Within PBEsol on HSE06 geometries, gallium at the silicon position next to fluorine at the carbon position in 4H-SiC (4H polytype, charge +1, spin 1/2, on the hexagonal site of Si and the quasi-cubic site of C, about C1 symmetry, nucleus: C with 4 Si at 1.85 to 1.89 Å, 1.85 Å from the atom with the most spin) (remark: this charge is never the stable one) is found to have a carbon-13 contact hyperfine coupling of 1.32 MHz, a ¹³C anisotropic hyperfine parameter b (A∥ = a + 2b) of 3.41 MHz and a Voronoi spin population of the atom of 0.036 electrons.
Au on C's site in C (Fd-3m) (charge 0, spin 3/2, about Td symmetry, nucleus: C with 4 C at 1.52 to 1.54 Å, 5.07 Å from the atom with the most spin, mean of 12 alike) was studied in HSE, where its carbon-13 contact hyperfine coupling equals 2.02 MHz, its ¹³C anisotropic hyperfine parameter b (A∥ = a + 2b) equals 0.43 MHz, its Voronoi spin population of the atom equals 0.007 electrons, its PAW-sphere s spin population of the atom equals 0.001 electrons and its local p-channel spin population (PAW-sphere projection) equals 0.005 electrons.